{"formula": "Na2Mn3I2Cl6", "sg": "R-3m", "xc": "r²SCAN+U+rVV10", "magnitude of the Mn spin magnetic moment with spin-orbit coupling [μ_B]": 4.51}
{"formula": "TiPt2Al4", "sg": "R-3m", "xc": "r²SCAN", "magnitude of the Ti spin magnetic moment with spin-orbit coupling [μ_B]": 0.84}
{"formula": "Gd7RuI12", "sg": "R-3", "xc": "r²SCAN+rVV10", "magnitude of the Ru spin magnetic moment with spin-orbit coupling [μ_B]": 0.43}
{"formula": "Tl3Np2ZrS6", "sg": "C2/m", "xc": "r²SCAN+rVV10", "magnitude of the Np spin magnetic moment with spin-orbit coupling [μ_B]": 3.47, "magnitude of the Zr spin magnetic moment with spin-orbit coupling [μ_B]": 0.36, "net spin moment μ_S from a spin-orbit calculation [μB per formula unit]": 8.70}
{"formula": "Fe₅RuIr₆", "sg": "Immm", "xc": "r²SCAN", "magnitude of the Fe spin magnetic moment with spin-orbit coupling [μ_B]": 3.12, "magnitude of the Ru spin magnetic moment with spin-orbit coupling [μ_B]": 0.89, "net spin moment μ_S from a spin-orbit calculation [μB per formula unit]": 1.80}
{"formula": "K₃Ra₂UO₆", "sg": "C2/m", "xc": "r²SCAN+U", "magnitude of the U spin magnetic moment with spin-orbit coupling [μ_B]": 0.85, "net spin moment μ_S from a spin-orbit calculation [μB per formula unit]": 0.95}
{"formula": "CrMnIrGa", "sg": "F-43m", "xc": "r²SCAN", "magnitude of the Cr spin magnetic moment with spin-orbit coupling [μ_B]": 2.86, "magnitude of the Mn spin magnetic moment with spin-orbit coupling [μ_B]": 3.69, "magnitude of the Ir spin magnetic moment with spin-orbit coupling [μ_B]": 0.25, "net spin moment μ_S from a spin-orbit calculation [μB per formula unit]": 1.02}
{"formula": "Sc₃ZrIr₄", "sg": "R-3m", "xc": "r²SCAN", "magnitude of the Ir spin magnetic moment with spin-orbit coupling [μ_B]": 0.23, "net spin moment μ_S from a spin-orbit calculation [μB per formula unit]": 0.70}